First-principles data

PBEsol on HSE06 geometries gives beryllium replacing boron adjacent to beryllium replacing boron in h-BN (at the measured lattice, charge -1, spin 1/2, about C2 symmetry, nucleus: B with 3 N at 1.41 to 1.47 Å, 2.86 Å from the atom with the most spin, mean of 2 alike) a ¹¹B isotropic HFCC of -3.61 MHz, an A_dip(¹¹B) (A∥ = A_iso + 2A_dip) of 0.43 MHz, a ¹¹B quadrupolar coupling constant CQ of 3.48 MHz and an integrated spin magnetization in the atom's Voronoi volume of 0.005 electrons.